r²SCAN predicts that the (110) surface of Zr5Zn [No. 123] (film thickness 4.5 Å) has a surface energy per unit area of 1.52 J/m^2.